Computed values

## Hf2CN (space group P4/nmm)
PBEsol results
volume: 11.8 Å^3/atom

## Ru6PtPd (space group Fm-3m)
AM05 results
calculated bandgap energy: 0.00 eV